Formula, System, Functional, Remark, "H-N ICOHP (avg.), added H attached to 1 N [eV]", Mean hydrogen–nitrogen bond order (ICOBI) for added hydrogen bound to 1 N
"HCl-adsorbed β-Si₃N₄(10-10) (1.5 molecules/nm², initially bare)", "periodic surface cell, 1.32 nm² in area", r2SCAN+rVV10, "a rebuilt layer, which a real surface needn't reach; from a provisional projection", -8.61, 0.82